Calculated properties

Formula, Case, Method, Remark, ¹¹⁵In nuclear quadrupole coupling constant (C_Q) [MHz], EFG asymmetry parameter η
a-InGaZnO₄, "In atom (bonded to 5 O; to 6 O without the defect; 3.43 Å from the defect) at interstitial H (charge -1; as H on metal; nearest metals In at 1.7 Å, Ga at 1.9 Å, Ga at 2.9 Å, In at 3.4 Å and In at 3.5 Å)", r²SCAN, "such values missed their lab check, which had only other elements; a learned potential made the glass; usually not the lowest form at this charge", 235, 0.88